Relaxed structures from a DFT study of Cr on Si's site at the Lomer edge dislocation in Si (Fd-3m)

They can include metastable forms and reference structures, such as a clean host or a free molecule. Learned potentials proposed many of the starting structures, and made any amorphous part.

The defect in the dipole's cell (CrSi559, net moment 4 μB), relaxed in r2SCAN:
560
Lattice="19.118 -19.3038 -1.9265 19.1181 19.3038 1.9234 0 0 15.3992" pbc="T T T"
Si 19.193 -17.246 -0.002
Si 21.21 -15.863 -0.002
Si 17.381 -15.84 -0.003
Si 15.894 -11.674 -0.002
Si 19.627 -11.734 -0.002
Si 23.468 -11.727 -0.002
Si 12.119 -11.561 -0.003
Si 25.448 -10.363 -0.002
Si 14.045 -10.294 -0.002
Si 17.785 -10.309 -0.002
Si 21.551 -10.338 -0.003
Si 8.273 -6.471 0
Si 12.114 -6.471 0
Si 15.83 -6.301 -0.002
Si 19.546 -6.17 -0.003
Si 23.411 -6.147 -0.003
Si 27.364 -6.031 -0.003
Si 31.286 -6.046 -0.002
Si 10.194 -5.236 0
Si 6.49 -5.021 0
Si 13.899 -5.02 0
Si 17.586 -4.803 -0.002
Si 21.415 -4.776 -0.003
Si 25.308 -4.724 -0.003
Si 33.343 -4.74 -0.002
Si 29.338 -4.583 -0.002
Si 9.003 -1.241 0
Si 11.385 -1.242 0
Si 5.409 -0.763 0
Si 14.979 -0.758 -0.001
Si 26.823 -0.763 -0.003
Si 1.539 -0.706 0
Si 18.866 -0.678 -0.002
Si 35.904 -0.665 -0.003
Si 31.959 -0.552 -0.003
Si 22.837 -0.458 -0.006
Si 18.846 -18.59 1.924
Si 17.575 -14.483 1.922
Si 21.392 -14.492 1.923
Si 19.528 -13.102 1.922
Si 23.392 -13.13 1.922
Si 15.825 -12.986 1.924
Si 10.189 -9.016 1.923
Si 14.048 -9.008 1.922
Si 17.789 -8.971 1.922
Si 21.556 -8.944 1.921
Si 25.451 -8.927 1.922
Si 29.314 -8.927 1.923
Si 8.26 -7.747 1.925
Si 12.123 -7.748 1.924
Si 15.895 -7.617 1.922
Si 23.474 -7.557 1.92
Si 19.635 -7.544 1.919
Si 27.381 -7.48 1.922
Si 10.195 -3.991 1.925
Si 6.584 -3.719 1.925
Si 13.807 -3.718 1.924
Si 17.401 -3.443 1.92
Si 21.262 -3.374 1.899
Si 25.203 -3.325 1.924
Si 33.474 -3.343 1.924
Si 8.506 -2.476 1.924
Si 11.884 -2.475 1.925
Si 4.987 -2.096 1.925
Si 15.406 -2.092 1.923
Si 19.217 -2.03 1.916
Si 35.574 -2.02 1.923
Si 23.122 -1.939 1.879
Si 31.581 -1.904 1.927
Si 7.934 1.898 1.925
Si 12.44 1.898 1.924
Si 3.933 2.025 1.925
Si 16.435 2.028 1.924
Si 20.279 2.078 1.923
Si 23.941 2.106 1.875
Si 34.51 2.101 1.92
Si 27.589 2.423 1.891
Si 30.991 2.485 1.923
Si 10.187 3.113 1.924
Si 6.039 3.346 1.924
Si 14.332 3.346 1.925
Si 18.269 3.449 1.927
Si 22.058 3.526 1.95
Si 25.641 3.654 1.898
Si 32.915 3.728 1.924
Si 29.269 3.965 1.909
Si 8.255 7.487 1.924
Si 12.127 7.484 1.925
Si 16.032 7.573 1.925
Si 19.865 7.577 1.928
Si 23.607 7.622 1.923
Si 27.37 7.739 1.92
Si 10.193 8.928 1.924
Si 14.055 8.934 1.925
Si 17.946 8.967 1.926
Si 21.72 8.986 1.925
Si 25.452 9.009 1.924
Si 29.305 9.006 1.922
Si 23.681 12.996 1.924
Si 16.114 13.138 1.925
Si 19.977 13.11 1.924
Si 18.114 14.499 1.924
Si 21.929 14.49 1.924
Si 29.369 -3.162 1.959
Si 27.174 -1.971 1.953
Si 19.196 -17.246 3.848
Si 21.212 -15.862 3.848
Si 17.387 -15.839 3.848
Si 15.895 -11.673 3.848
Si 19.628 -11.733 3.847
Si 23.467 -11.727 3.847
Si 12.118 -11.565 3.843
Si 25.448 -10.363 3.847
Si 14.044 -10.296 3.846
Si 17.785 -10.309 3.847
Si 21.551 -10.337 3.846
Si 12.113 -6.474 3.85
Si 15.83 -6.303 3.847
Si 19.548 -6.165 3.836
Si 23.404 -6.154 3.845
Si 10.194 -5.237 3.85
Si 13.898 -5.021 3.849
Si 17.585 -4.803 3.844
Si 21.418 -4.767 3.828
Si 25.298 -4.734 3.842
Si 33.341 -4.74 3.85
Si 9.002 -1.241 3.849
Si 5.409 -0.762 3.85
Si 14.974 -0.761 3.848
Si 1.538 -0.706 3.85
Si 18.85 -0.697 3.845
Si 22.729 -0.659 3.841
Si 35.902 -0.664 3.847
Si 26.673 -0.558 3.82
Si 31.961 -0.544 3.847
Si 7.543 0.547 3.849
Si 12.839 0.548 3.849
Si 3.601 0.671 3.85
Si 16.782 0.674 3.847
Si 20.663 0.725 3.84
Si 24.525 0.788 3.802
Si 34.093 0.768 3.847
Si 28.117 1.239 3.841
Si 30.499 1.243 3.844
Si 10.189 4.575 3.849
Si 6.166 4.745 3.849
Si 25.597 4.989 3.822
Si 33.016 5.028 3.848
Si 29.296 5.22 3.834
Si 8.228 6.039 3.849
Si 12.15 6.037 3.85
Si 23.682 6.302 3.844
Si 27.375 6.455 3.838
Si 31.219 6.461 3.841
Si 21.722 10.322 3.849
Si 25.454 10.294 3.848
Si 23.612 11.683 3.849
Si 22.119 15.846 3.849
Si 18.296 15.87 3.849
Si 20.31 17.253 3.848
Si 8.273 -6.472 3.85
Si 31.293 -6.058 3.861
Si 27.36 -6.037 3.85
Si 6.491 -5.021 3.85
Si 29.345 -4.609 3.867
Si 11.383 -1.243 3.85
Si 14.211 4.743 3.85
Si 18.098 4.816 3.853
Si 21.891 4.853 3.873
Si 16.101 6.173 3.852
Si 19.95 6.222 3.862
Si 14.06 10.367 3.851
Si 17.952 10.354 3.852
Si 16.036 11.738 3.851
Si 19.878 11.744 3.85
Si 12.138 11.814 3.851
Si 18.847 -18.589 5.773
Si 17.578 -14.481 5.773
Si 21.392 -14.491 5.773
Si 19.529 -13.101 5.772
Si 23.393 -13.13 5.772
Si 15.826 -12.987 5.774
Si 10.186 -9.023 5.774
Si 14.046 -9.012 5.772
Si 17.79 -8.968 5.768
Si 21.552 -8.946 5.771
Si 25.449 -8.929 5.772
Si 29.313 -8.928 5.774
Si 12.12 -7.752 5.774
Si 8.261 -7.748 5.775
Si 15.892 -7.619 5.772
Si 23.47 -7.559 5.77
Si 19.636 -7.54 5.765
Si 27.377 -7.483 5.773
Si 10.192 -3.991 5.775
Si 6.582 -3.719 5.775
Si 13.803 -3.72 5.774
Si 17.389 -3.45 5.771
Si 21.221 -3.422 5.769
Si 25.167 -3.339 5.768
Si 33.463 -3.34 5.773
Si 29.318 -3.117 5.77
Si 8.504 -2.475 5.774
Si 11.881 -2.476 5.775
Si 4.985 -2.096 5.775
Si 15.4 -2.094 5.773
Si 19.202 -2.042 5.77
Si 23.065 -2.008 5.768
Si 35.568 -2.017 5.772
Si 27.059 -1.89 5.763
Si 31.567 -1.894 5.772
Si 7.936 1.898 5.774
Si 12.445 1.897 5.774
Si 3.935 2.025 5.775
Si 16.448 2.025 5.774
Si 20.307 2.057 5.771
Si 24.108 2.094 5.759
Si 34.519 2.102 5.771
Si 27.62 2.472 5.768
Si 30.999 2.477 5.77
Si 10.189 3.113 5.774
Si 6.04 3.346 5.774
Si 14.34 3.344 5.774
Si 18.29 3.44 5.773
Si 22.12 3.464 5.771
Si 25.701 3.721 5.768
Si 32.921 3.724 5.771
Si 29.307 3.989 5.769
Si 8.255 7.487 5.774
Si 12.128 7.484 5.775
Si 16.033 7.573 5.777
Si 19.865 7.579 5.784
Si 23.613 7.618 5.77
Si 27.37 7.733 5.766
Si 10.193 8.928 5.775
Si 14.055 8.934 5.776
Si 17.945 8.968 5.78
Si 21.724 8.983 5.773
Si 25.455 9.009 5.773
Si 29.304 9.003 5.769
Si 23.681 12.996 5.774
Si 16.113 13.141 5.775
Si 19.978 13.111 5.775
Si 18.115 14.499 5.775
Si 21.929 14.49 5.774
Si 19.196 -17.246 7.698
Si 21.212 -15.862 7.698
Si 17.387 -15.838 7.698
Si 15.898 -11.669 7.697
Si 19.627 -11.733 7.698
Si 23.466 -11.727 7.697
Si 12.119 -11.564 7.703
Si 25.446 -10.365 7.697
Si 14.045 -10.295 7.701
Si 17.788 -10.303 7.697
Si 21.549 -10.337 7.697
Si 8.271 -6.472 7.7
Si 12.111 -6.474 7.698
Si 15.825 -6.305 7.697
Si 19.535 -6.181 7.697
Si 23.399 -6.158 7.697
Si 27.353 -6.033 7.697
Si 31.277 -6.038 7.697
Si 10.192 -5.237 7.7
Si 6.489 -5.021 7.699
Si 13.895 -5.022 7.699
Si 17.58 -4.807 7.697
Si 21.4 -4.793 7.697
Si 25.292 -4.733 7.696
Si 33.336 -4.737 7.698
Si 29.316 -4.572 7.697
Si 9.001 -1.242 7.699
Si 11.383 -1.243 7.7
Si 5.408 -0.763 7.7
Si 14.974 -0.761 7.698
Si 1.538 -0.706 7.7
Si 18.849 -0.703 7.698
Si 22.727 -0.661 7.696
Si 35.902 -0.664 7.697
Si 26.667 -0.549 7.697
Si 31.96 -0.544 7.697
Si 7.543 0.547 7.699
Si 12.839 0.547 7.699
Si 3.601 0.671 7.7
Si 16.784 0.672 7.699
Si 20.663 0.717 7.698
Si 24.535 0.772 7.698
Si 34.094 0.769 7.697
Si 28.12 1.244 7.697
Si 30.503 1.247 7.697
Si 10.19 4.574 7.699
Si 6.166 4.744 7.699
Si 14.215 4.741 7.699
Si 18.109 4.808 7.698
Si 21.926 4.815 7.698
Si 25.603 5.018 7.698
Si 33.016 5.026 7.697
Si 29.309 5.233 7.697
Si 8.228 6.038 7.699
Si 12.153 6.035 7.699
Si 16.109 6.167 7.698
Si 19.973 6.198 7.699
Si 23.68 6.309 7.699
Si 27.388 6.468 7.698
Si 31.229 6.471 7.697
Si 21.726 10.319 7.699
Si 25.455 10.293 7.698
Si 14.062 10.363 7.704
Si 17.949 10.36 7.7
Si 16.033 11.741 7.7
Si 19.881 11.742 7.699
Si 23.613 11.682 7.698
Si 12.14 11.808 7.707
Si 22.116 15.847 7.699
Si 18.291 15.871 7.699
Si 20.307 17.254 7.698
Si 18.846 -18.59 9.623
Si 17.575 -14.482 9.623
Si 21.391 -14.491 9.623
Si 19.528 -13.101 9.623
Si 23.392 -13.13 9.622
Si 15.826 -12.984 9.621
Si 10.189 -9.015 9.626
Si 14.049 -9.007 9.625
Si 17.79 -8.968 9.626
Si 21.553 -8.946 9.623
Si 25.449 -8.929 9.622
Si 29.314 -8.928 9.62
Si 8.26 -7.747 9.625
Si 12.123 -7.748 9.625
Si 15.895 -7.616 9.625
Si 23.471 -7.559 9.623
Si 19.636 -7.541 9.629
Si 27.378 -7.483 9.62
Si 10.192 -3.991 9.624
Si 6.582 -3.719 9.625
Si 13.803 -3.72 9.623
Si 17.389 -3.45 9.623
Si 21.221 -3.422 9.623
Si 25.168 -3.339 9.624
Si 33.463 -3.34 9.622
Si 29.318 -3.117 9.624
Si 8.504 -2.475 9.624
Si 11.881 -2.476 9.625
Si 4.985 -2.096 9.625
Si 15.4 -2.094 9.623
Si 19.202 -2.042 9.625
Si 23.065 -2.009 9.624
Si 35.568 -2.018 9.622
Si 27.059 -1.89 9.631
Si 31.567 -1.894 9.622
Si 7.936 1.898 9.624
Si 12.445 1.897 9.624
Si 3.935 2.025 9.624
Si 16.448 2.024 9.624
Si 20.307 2.057 9.624
Si 24.107 2.094 9.637
Si 34.519 2.102 9.621
Si 27.62 2.471 9.625
Si 30.999 2.477 9.625
Si 10.189 3.113 9.624
Si 6.04 3.346 9.624
Si 14.34 3.344 9.624
Si 18.29 3.44 9.624
Si 22.12 3.464 9.627
Si 25.701 3.72 9.629
Si 32.921 3.724 9.622
Si 29.307 3.989 9.624
Si 8.254 7.486 9.624
Si 12.128 7.482 9.623
Si 16.036 7.568 9.622
Si 19.866 7.578 9.613
Si 23.613 7.618 9.627
Si 27.37 7.733 9.63
Si 10.192 8.925 9.623
Si 14.06 8.926 9.623
Si 17.946 8.967 9.618
Si 21.724 8.983 9.625
Si 25.455 9.009 9.624
Si 29.305 9.003 9.627
Si 23.68 12.996 9.623
Si 16.109 13.142 9.624
Si 19.976 13.111 9.623
Si 18.112 14.5 9.623
Si 21.927 14.49 9.623
Si 19.192 -17.246 11.548
Si 21.21 -15.863 11.547
Si 17.381 -15.84 11.548
Si 15.894 -11.673 11.548
Si 19.627 -11.733 11.548
Si 23.467 -11.727 11.547
Si 12.119 -11.561 11.55
Si 25.447 -10.363 11.548
Si 14.045 -10.294 11.549
Si 17.785 -10.309 11.549
Si 21.551 -10.337 11.548
Si 8.273 -6.471 11.55
Si 12.114 -6.471 11.549
Si 15.831 -6.301 11.55
Si 23.404 -6.155 11.548
Si 31.294 -6.059 11.533
Si 27.36 -6.038 11.544
Si 10.194 -5.236 11.55
Si 6.49 -5.021 11.55
Si 13.899 -5.019 11.55
Si 33.342 -4.742 11.544
Si 29.345 -4.609 11.528
Si 9.001 -1.242 11.549
Si 11.383 -1.243 11.55
Si 5.409 -0.763 11.549
Si 14.974 -0.761 11.548
Si 1.538 -0.706 11.549
Si 18.85 -0.698 11.55
Si 35.902 -0.664 11.547
Si 31.961 -0.544 11.547
Si 7.543 0.547 11.549
Si 12.839 0.548 11.549
Si 3.601 0.671 11.549
Si 34.093 0.768 11.546
Si 10.188 4.574 11.549
Si 6.165 4.744 11.549
Si 14.211 4.743 11.548
Si 18.099 4.815 11.545
Si 21.891 4.853 11.524
Si 33.016 5.029 11.545
Si 8.227 6.038 11.549
Si 12.15 6.036 11.548
Si 16.102 6.17 11.548
Si 19.95 6.222 11.536
Si 21.722 10.322 11.548
Si 25.454 10.294 11.548
Si 14.063 10.362 11.543
Si 17.952 10.353 11.546
Si 16.036 11.737 11.546
Si 19.878 11.744 11.547
Si 23.612 11.683 11.548
Si 12.141 11.807 11.54
Si 22.116 15.847 11.548
Si 18.291 15.871 11.548
Si 20.307 17.254 11.548
Si 19.548 -6.165 11.557
Si 17.586 -4.802 11.551
Si 21.418 -4.768 11.564
Si 25.299 -4.734 11.551
Si 22.728 -0.659 11.551
Si 26.674 -0.559 11.574
Si 16.782 0.674 11.55
Si 20.663 0.724 11.556
Si 24.526 0.786 11.594
Si 28.117 1.239 11.552
Si 30.499 1.243 11.551
Si 25.596 4.987 11.575
Si 29.296 5.22 11.559
Si 23.682 6.302 11.554
Si 27.375 6.454 11.558
Si 31.22 6.462 11.553
Si 29.369 -3.163 13.436
Si 27.174 -1.971 13.442
Si 22.058 3.525 13.448
Si 18.847 -18.591 13.473
Si 17.574 -14.483 13.472
Si 21.391 -14.492 13.472
Si 19.527 -13.102 13.472
Si 23.392 -13.13 13.472
Si 15.822 -12.988 13.473
Si 10.189 -9.015 13.474
Si 14.048 -9.007 13.473
Si 17.789 -8.97 13.473
Si 21.556 -8.944 13.473
Si 25.451 -8.927 13.472
Si 29.314 -8.927 13.472
Si 8.26 -7.746 13.475
Si 12.123 -7.747 13.474
Si 15.895 -7.617 13.474
Si 23.474 -7.557 13.474
Si 19.636 -7.544 13.474
Si 27.381 -7.48 13.472
Si 10.195 -3.99 13.474
Si 6.584 -3.719 13.475
Si 13.808 -3.717 13.474
Si 17.402 -3.442 13.475
Si 21.262 -3.375 13.492
Si 25.203 -3.325 13.469
Si 33.475 -3.344 13.471
Si 8.506 -2.476 13.474
Si 11.884 -2.475 13.475
Si 4.987 -2.096 13.475
Si 15.407 -2.091 13.474
Si 19.217 -2.03 13.48
Si 35.574 -2.02 13.471
Si 23.121 -1.941 13.514
Si 31.582 -1.905 13.467
Si 7.934 1.898 13.474
Si 12.44 1.897 13.474
Si 3.933 2.025 13.474
Si 16.434 2.028 13.473
Si 20.279 2.077 13.472
Si 23.941 2.105 13.518
Si 34.51 2.101 13.472
Si 27.589 2.422 13.502
Si 30.991 2.485 13.471
Si 10.186 3.113 13.474
Si 6.039 3.346 13.474
Si 14.332 3.346 13.474
Si 18.269 3.448 13.471
Si 25.642 3.653 13.501
Si 32.915 3.729 13.469
Si 29.269 3.965 13.484
Si 8.254 7.487 13.473
Si 12.127 7.484 13.473
Si 16.032 7.573 13.472
Si 19.865 7.577 13.47
Si 23.607 7.622 13.474
Si 27.369 7.739 13.476
Si 10.192 8.928 13.473
Si 14.055 8.934 13.472
Si 17.946 8.967 13.472
Si 21.72 8.986 13.472
Si 25.452 9.01 13.473
Si 29.305 9.006 13.474
Si 23.681 12.996 13.473
Si 16.114 13.138 13.472
Si 19.977 13.11 13.473
Si 18.114 14.499 13.473
Si 21.928 14.49 13.473
Si 7.543 0.547 15.399
Si 12.84 0.549 15.399
Si 3.602 0.671 15.399
Si 16.787 0.679 15.399
Si 20.682 0.75 15.398
Cr 24.877 0.848 15.398
Si 34.091 0.762 15.396
Si 28.134 1.136 15.397
Si 30.521 1.252 15.397
Si 10.188 4.575 15.399
Si 6.165 4.745 15.398
Si 14.209 4.744 15.399
Si 18.096 4.817 15.399
Si 21.891 4.845 15.398
Si 25.588 4.999 15.398
Si 33.012 5.026 15.396
Si 29.295 5.228 15.396
Si 8.227 6.039 15.399
Si 12.149 6.038 15.399
Si 16.099 6.173 15.399
Si 19.952 6.219 15.399
Si 23.673 6.308 15.398
Si 27.372 6.458 15.398
Si 31.221 6.465 15.397
Si 21.722 10.322 15.398
Si 25.453 10.294 15.398
Si 14.06 10.366 15.398
Si 17.951 10.354 15.398
Si 16.036 11.738 15.398
Si 19.878 11.744 15.398
Si 23.611 11.683 15.398
Si 12.138 11.814 15.397
Si 22.119 15.846 15.398
Si 18.296 15.87 15.398
Si 20.31 17.253 15.398
